Compound	Space group	Theory	Result
Eu2NiRhI	P-6m2	r²SCAN+rVV10	Wulff shape elongation 1; equilibrium crystal shape (ECS) flatness 1.88; Wulff area ratio A_{hkl}/A_total for the dominant form 36 %; weighted surface energy of the Wulff shape 0.83 J/m²; formation energy of a 5 nm nanoparticle -0.667 eV per atom; sphericity of the Wulff shape 0.88
La4Cu4O4Se3S	P4mm	r²SCAN	Wulff shape elongation 1; equilibrium crystal shape (ECS) flatness 1.28; weighted surface energy of the Wulff shape 0.64 J/m²; formation energy of a 5 nm nanoparticle -2.134 eV per atom; sphericity of the Wulff shape 0.86
MgReF6	R-3	r²SCAN	Wulff shape elongation 1.09; equilibrium crystal shape (ECS) flatness 1; weighted surface energy of the Wulff shape 0.46 J/m²; formation energy of a 5 nm nanoparticle -2.850 eV per atom